Q: What does DFT-PBEsol give for a single W adatom on Mo(110) with In in a quarter of its top layer (remark: not checked against measurements; the added element's arrangement is assumed)?
A: The hopping diffusion barrier in the easiest direction is 2.244 eV and the barrier for exchange with a surface atom is 2.342 eV.